We ran r2SCAN+rVV10 on TaMoSb (P4/nmm) and found that its reflectance (450 nm) is 47 %, its reflectance (550 nm) is 57 %, its reflectance (633 nm) is 57 % and its reflectance (650 nm) is 56 %.
We ran r2SCAN on MoNiIr<sub>2</sub> (I4/mmm, #139) and found that its reflectance (450 nm) is 67 %, its reflectance (550 nm) is 62 %, its reflectance (633 nm) is 60 % and its reflectance (650 nm) is 60 %.
When Ca<sub>2</sub>Zn<sub>2</sub>Ga<sub>3</sub> (C2/m, #12) is calculated with r2SCAN, the reflectance (450 nm) is 60 %, the reflectance (550 nm) is 62 %, the reflectance (633 nm) is 61 % and the reflectance (650 nm) is 61 %.
When YMgFe4 (F-43m) is calculated with r2SCAN, the reflectance (450 nm) is 53 %, the reflectance (550 nm) is 55 %, the reflectance (633 nm) is 57 % and the reflectance (650 nm) is 57 %.
We ran r2SCAN on MgNi<sub>6</sub>As<sub>3</sub>P (P-6m2, #187) and found that its reflectance (450 nm) is 42 %, its reflectance (550 nm) is 44 %, its reflectance (633 nm) is 49 % and its reflectance (650 nm) is 50 %.
When La<sub>2</sub>Pd<sub>4</sub>AgAl<sub>3</sub> (P-4m2, #115) is calculated with r2SCAN, the reflectance (450 nm) is 48 %, the reflectance (550 nm) is 57 %, the reflectance (633 nm) is 62 % and the reflectance (650 nm) is 62 %.
When Mn<sub>2</sub>Co<sub>2</sub>NiPtGa<sub>2</sub> (P-4m2, #115) is calculated with r2SCAN, the reflectance (450 nm) is 45 %, the reflectance (550 nm) is 50 %, the reflectance (633 nm) is 48 % and the reflectance (650 nm) is 46 %.
When Cu2Au5Si (Cmcm) is calculated with r2SCAN, the reflectance (450 nm) is 56 %, the reflectance (550 nm) is 65 %, the reflectance (633 nm) is 72 % and the reflectance (650 nm) is 73 %.